Calculated properties

Calculations on the reaction 1/2 N2(g) → N(surface) on Si–Co–Si-terminated CoSi2(111) dosed from the pristine state to 0.9 adsorbed N per nm² (in-plane supercell area: 1.10 nm2) with RPBE//r²SCAN+rVV10 (remark: not checked against measurements; a rebuilt layer, which a real surface needn't reach; r2SCAN+rVV10's magnetism here may be an artefact) yield a mean reaction energy (from zero up to this coverage) of 0.38 eV.